Simulation summary

Formula & Symmetry & Case & Method & Remark & Result \\
\hline
ordered In$_{0.5}$Ga$_{0.25}$Al$_{0.25}$As & P-4m2 & - & mTASK & - & calculated smallest direct gap 1.410 eV \\
ordered Al$_{0.6}$Ga$_{0.4}$P$_{0.2}$As$_{0.8}$ & Imm2 & - & HSE06 hybrid DFT & - & calculated band gap 2.05 eV \\
Hf3ZrCl8 & R3m & - & r2SCAN+D3(BJ) & - & volume 20.9 Å³ per atom \\
HgCu$_{2}$BrCl$_{2}$I & P1 & under biaxial strain of +1.6% in the (001) plane, other dimensions fixed & DD-RSH-CAM & - & calculated band gap 2.85 eV \\
Mg-Hg-Rh-Ni compound MgHg$_{3}$RhNi & C2/m & at 12 gigapascals & r2SCAN+rVV10 & - & calculated band gap 0.00 eV \\
Co-W-Al compound Co$_{2}$WAl & P4/mmm & - & DFT (PBEsol) & - & volume 11.9 Å³ per atom \\
LaHf2Ni & P4/mmm & - & r2SCAN+rVV10 & - & calculated band gap 0.00 eV \\
Ba-Sr-Mg compound BaSr$_{2}$Mg & P4mm & - & DFT (PBEsol) & - & lowest optical phonon at the zone centre (negative if imaginary) 56.96 cm⁻¹; resistivity from phonons at 300 K (in the basal plane) 51.58 μΩ cm; resistivity from phonons at 300 K (along c) 79.48 μΩ cm; electron-phonon coupling constant λ 0.312; electrons' mean free path at 300 K 5.690 nm \\
KRbIn2As2O & Cm & +0.75% shear strain between [010] and [100] & HSE06 hybrid DFT & - & lowest optical phonon at the zone centre (negative if imaginary) 60.25 cm⁻¹ \\
CsRbAu2O4 & Amm2 & at 3 GPa & optPBE-vdW & doubtful: it relaxed to a cell whose proportions differ from the given one's by over 8% & calculated band gap 1.31 eV \\
lanthanum palladium arsenide LaPdAs & F-43m & - & AM05 & - & elastic constant C44 20.70 GPa; Poisson's ratio (Hill average) 0.370; longitudinal speed of sound in a polycrystal 4.102 km/s; transverse speed of sound in a polycrystal 1.865 km/s; elastic Debye temperature 219.1 K \\
CdCuO2 & I-42d & - & MACE-MPA-0 (machine-learned potential) & without LO-TO splitting & highest zone-center phonon 429 cm⁻¹ \\
AlGaAsN & R3m & - & HSE06 hybrid DFT & - & calculated band gap 0.00 eV \\
Hf-Ni compound HfNi$_{5}$ & Cmmm & - & r2SCAN meta-GGA & - & lattice constant a 3.647 Å; lattice constant b 10.71 Å; lattice constant c 3.654 Å; density 10.98 g/cm³; mean distance to the nearest neighbour 2.490 Å; shortest distance from Hf to its first shell of neighbours 2.581 Å \\
gold mercury indium telluride Au$_{3}$Hg$_{2}$In$_{3}$Te$_{8}$ & P-4 & at the lattice parameters of Ag$_{3}$Hg$_{2}$In$_{3}$Te$_{8}$ & r2SCAN meta-GGA & without LO-TO splitting & highest zone-center phonon 161 cm⁻¹ \\
ordered RuGe$_{0.25}$Si$_{0.75}$ & R3 & at 4 gigapascals & r2SCAN meta-GGA & - & lattice constant a 6.640 Å; lattice constant c 8.236 Å; density 8.890 g/cm³; mean distance to the nearest neighbour 2.388 Å; shortest distance from Si to its first shell of neighbours 2.379 Å; longest distance from Si to its first shell of neighbours 2.963 Å \\